Ti2Hf2MoC5 [R-3m], Sc substituting for Hf, 1 in 8
functional: DFT (r2SCAN)
density of states within about 0.4 eV of the Fermi level: 0.212 states/eV per atom

ScZr4N [P-1, triclinic]
functional: DFT-PBEsol
density of states within about 0.4 eV of the Fermi level: 0.971 states/eV per atom

Sr2Au4Al3Ge [P-4m2, tetragonal]
functional: AM05
density of states within about 0.4 eV of the Fermi level: 0.417 states/eV per atom

Zr4NiSn [P4/mcc]
functional: DFT (r2SCAN)
density of states within about 0.4 eV of the Fermi level: 1.105 states/eV per atom

SrMg2In9 [P4/mmm], neutral C interstitial, 24-atom cell
functional: vdW-DF3-opt1
density of states within about 0.4 eV of the Fermi level: 0.438 states/eV per atom

AgCu2Al [P4mm, tetragonal], neutral vacant Cu site (Va_Cu) (8-fold site), 32-atom cell
functional: DFT-PBEsol
density of states within about 0.4 eV of the Fermi level: 0.285 states/eV per atom

ScZrZn2 [P4/mmm]
functional: hybrid DFT (HSE06)
density of states within about 0.4 eV of the Fermi level: 0.547 states/eV per atom

Ag9Ga2Sn16 [Cm, monoclinic], far pair
functional: DFT (r2SCAN)
density of states within about 0.4 eV of the Fermi level: 0.379 states/eV per atom

NiCu2Al [P4/mmm, tetragonal], Hg at the Al position (Hg_Al), 1 in 8
functional: HISS
density of states within about 0.4 eV of the Fermi level: 0.294 states/eV per atom

Zr3TiB2 [Cm, monoclinic]
functional: HISS
density of states within about 0.4 eV of the Fermi level: 0.503 states/eV per atom
energy of mixing from Zr2B and Ti2B in the C2/m structure: 50.31 meV/atom

D022 TaPd3, Ti at the Pd position (Ti_Pd) (site 1 of 2), 1 in 27
functional: DFT-PBEsol
density of states within about 0.4 eV of the Fermi level: 0.476 states/eV per atom

UPd5Al2 [Fmmm, orthorhombic]
functional: DFT (LDA)
density of states within about 0.4 eV of the Fermi level: 1.146 states/eV per atom
spin polarisation near the Fermi level: 76.43 %
largest spin moment on one atom: 1.831 μB

BaCa3Pd [Pm-3m], neutral Ca vacancy, 35-atom cell
functional: DFT-PBEsol
density of states within about 0.4 eV of the Fermi level: 0.902 states/eV per atom

TaVAl6 [P4/mmm, tetragonal], Ti at the Ta position (Ti_Ta), 1 in 4
functional: DFT (r2SCAN)
density of states within about 0.4 eV of the Fermi level: 0.247 states/eV per atom

Mg15Si [P-6m2, hexagonal], neutral vacant Mg site (Va_Mg) (site 5 of 5), 48-atom cell
functional: hybrid DFT (HSE06)
density of states within about 0.4 eV of the Fermi level: 0.346 states/eV per atom

SrCaAg6 [Pmm2, orthorhombic]
functional: hybrid DFT (HSE06)
density of states within about 0.4 eV of the Fermi level: 0.313 states/eV per atom

Hf3Pt2PdZnIn2 [Cm, monoclinic]
functional: vdW-DF2
density of states within about 0.4 eV of the Fermi level: 0.428 states/eV per atom

Sr4Pd5Zn3 [P-6m2], Hg substituting for Zn (site 2 of 2), 1 in 9
functional: DFT-PBEsol
density of states within about 0.4 eV of the Fermi level: 0.374 states/eV per atom

BaNi2Zn3 [Cmcm, orthorhombic]
functional: DFT-PBEsol
density of states within about 0.4 eV of the Fermi level: 0.583 states/eV per atom

Rh2ZnGe [P4/mmm], Co substituting for Rh, 1 in 16
functional: DFT-PBEsol
density of states within about 0.4 eV of the Fermi level: 0.428 states/eV per atom

Y2Cu3InGa4 [C222, orthorhombic], Sn at the Ga position (Sn_Ga) (site 1 of 3), 1 in 12
functional: hybrid DFT (HSE06)
density of states within about 0.4 eV of the Fermi level: 0.289 states/eV per atom

FeCo3Si4 [R3, rhombohedral], neutral antisite Si on the Fe sublattice (Si_Fe), 32-atom cell
functional: HISS
density of states within about 0.4 eV of the Fermi level: 0.090 states/eV per atom
spin polarisation near the Fermi level: 96.42 %
net spin moment of the cell: 12 μB
largest spin moment on one atom: 1.349 μB

LaV2Si2C [P4/mmm, tetragonal]
functional: HSEsol
density of states within about 0.4 eV of the Fermi level: 0.384 states/eV per atom

Nb2MoVS8 [Pmm2, orthorhombic], neutral vacant S site (Va_S) (next to 1 Mo and 2 Nb), 24-atom cell
functional: HSE06+D3(BJ)
density of states within about 0.4 eV of the Fermi level: 0.176 states/eV per atom
spin polarisation near the Fermi level: -18.74 %
net spin moment of the cell: 5.285 μB
largest spin moment on one atom: 1.422 μB

La2Ru5Si4 [Fmmm, orthorhombic], Au at the Ru position (Au_Ru) (site 2 of 3), 20% Au
functional: hybrid DFT (HSE06)
density of states within about 0.4 eV of the Fermi level: 0.341 states/eV per atom

BaCu2Al3 [Cmcm, orthorhombic], neutral vacant Ba site (Va_Ba), 24-atom cell
functional: r2SCAN+SOC
density of states within about 0.4 eV of the Fermi level: 0.317 states/eV per atom

HfSb3 [Cmcm, orthorhombic]
functional: DFT (r2SCAN)
density of states within about 0.4 eV of the Fermi level: 0.362 states/eV per atom
shear modulus (Hill average): 48.15 GPa
Young's modulus (Hill average): 120.5 GPa
Poisson's ratio (Hill average): 0.251
longitudinal speed of sound in a polycrystal: 3.982 km/s
transverse speed of sound in a polycrystal: 2.296 km/s

B11 TiAu [P4/nmm, tetragonal], Ga at the Ti position (Ga_Ti), 1 in 16
functional: r2SCAN+SOC
density of states within about 0.4 eV of the Fermi level: 0.577 states/eV per atom

Pt3NiCuAl7 [Amm2, orthorhombic], neutral antisite Ni on the Pt sublattice (Ni_Pt) (next to 7 Al and 1 Ni), 24-atom cell
functional: hybrid DFT (HSE06)
density of states within about 0.4 eV of the Fermi level: 0.291 states/eV per atom

USbTe [P4/nmm, tetragonal], neutral antisite Sb on the Te sublattice (Sb_Te), 24-atom cell
functional: hybrid DFT (HSE06)
density of states within about 0.4 eV of the Fermi level: 0.346 states/eV per atom
spin polarisation near the Fermi level: 42.43 %
net spin moment of the cell: 20.02 μB
largest spin moment on one atom: 2.668 μB

ScRhNi4 [F-43m, cubic]
functional: TPSS
density of states within about 0.4 eV of the Fermi level: 1.469 states/eV per atom
spin polarisation near the Fermi level: -31.41 %
largest spin moment on one atom: 0.448 μB

Mg12PdIn3 [P4/mmm, tetragonal], Ca at the Mg position (Ca_Mg) (site 1 of 5), 4.17% Ca
functional: DFT-PBEsol
density of states within about 0.4 eV of the Fermi level: 0.436 states/eV per atom